Within WC, the (001) surface of α-cristobalite BeF2 [P41212] (9.9 Å film) is found to have an electron affinity χ of 1.9 eV.